Simulation summary

## Cs3Mn2Br2Cl5 [I4/mmm]
r2SCAN+U+rVV10 results
conduction-band effective mass: 0.79 m_e

## Rb2TaOF5 [I4mm]
r2SCAN results
conduction-band effective mass: 18.00 m_e

## K4La3BiS8 [R-3m]
r2SCAN+rVV10 results
conduction-band effective mass: 0.84 m_e

## CdPdCl4 [P21/c]
r2SCAN+rVV10 results
conduction-band effective mass: 1.70 m_e

## AgAuGa2S4 [I-4]
r2SCAN results
conduction-band effective mass: 0.15 m_e

## AgTiVO5 [C2/c]
r2SCAN results
conduction-band effective mass: 1.10 m_e

## KTl(BH4)2 [R-3m]
r2SCAN results
conduction-band effective mass: 0.87 m_e

## Ra2SrNpO6 [P21/c]
r2SCAN results
conduction-band effective mass: 40.00 m_e

## KYI4 [C2/m]
r2SCAN+rVV10 results
conduction-band effective mass: 0.83 m_e

## Ca5MgTe6 [C2/m]
r2SCAN+rVV10 results
conduction-band effective mass: 0.38 m_e

## CsRb3Ag2Bi2 [Pm]
r2SCAN+rVV10 results
conduction-band effective mass: 0.23 m_e

## AuPSe [Pca21]
r2SCAN+rVV10 results
conduction-band effective mass: 0.33 m_e